Simulation summary

Within DFT-PBEsol, Ni2Cu in P2/m is found to have a density of states within about 0.2 eV of the Fermi energy of 1.266 states/eV per atom, a spin polarization near the Fermi level of -58.27 % and a largest atomic spin magnetic moment of 0.486 μ_B. Within rVV10, CoPd3Ni4 in I4/mmm is found to have a magnetic moment per atom of 0.71 μB/atom.